Calculated properties

Within LAK on r2SCAN geometries, an O atom (bonded to 1 In, 1 Ga and 1 Zn; 3.83 Å from the defect) at interstitial H (charge +1; as a hydroxyl; nearest metals Zn at 2.5 Å, Zn at 2.6 Å, In at 2.7 Å, Zn at 2.9 Å and Zn at 3.0 Å) in a-InGaZnO4 (cooling rate 3 K/ps) (remark: such values missed their lab check; a learned potential made the glass) is found to have a quadrupole coupling C_Q of ¹⁷O of 3.35 MHz.